Computed values

crystal & symmetry & method & remark & ΔE$_{f}$ [eV per atom] & lab value \\
\hline
Ir$_{4}$MnNb$_{5}$ & P4/mmm & PET-OMat-S (machine-learned potential) & - & -0.39 & - \\
anatase HfO2 & I41/amd & DFT-LDA & doubtful: it includes the strain energy of another functional's geometry & -3.83 & HfO2 (phase not stated): formation enthalpy = -273.6 kcal/mol, or -3.955 eV/atom (298.15 K, combustion calorimetry) \\
RuVTi$_{2}$N$_{4}$ & P-6m2 & MS-PBEl & - & -0.71 & - \\
YLuSc2O6 & P-3m1 & r2SCAN meta-GGA & - & -3.86 & - \\
Pb2IrBiO6 & R-3 & DFT-LDA & doubtful: it includes the strain energy of another functional's geometry & -1.33 & - \\
Sn$_{2}$In$_{3}$Au$_{4}$Sb & P3m1 & MS0 & doubtful: it includes the strain energy of another functional's geometry & -0.28 & - \\
Ga$_{5}$AsSe$_{4}$ & Immm & MACE-MPA-0 (machine-learned potential) & - & -0.35 & - \\
Sc5Si4 & C2/m & PET-MAD-S 1.6 (machine-learned potential) & - & -0.79 & - \\
AlGaMgS$_{3}$Se & Cm & r2SCAN meta-GGA & - & -1.18 & - \\
MoTa$_{3}$C$_{4}$ & I4/mmm & AM05 & doubtful: it includes the strain energy of another functional's geometry & -0.49 & - \\
Mg2Cd5Te7 & R3m & r2SCAN meta-GGA & - & -0.70 & - \\
Pb$_{2}$Zr$_{3}$HfAs$_{2}$ & P3m1 & optB86b-vdW & - & -0.64 & - \\
Zn$_{4}$Cu$_{3}$Ag & P4/mmm & DFT-LDA & doubtful: it includes the strain energy of another functional's geometry & -0.07 & - \\
CdAgCsSe$_{2}$ & I-4m2 & HSE06 hybrid DFT & - & -0.82 & - \\
CrIn & P4/nmm & DFT (PBEsol) & not the ground state; doubtful & 0.31 & - \\
AlAg$_{7}$ & Fmmm & MACE-MPA-0 (machine-learned potential) & - & -0.03 & - \\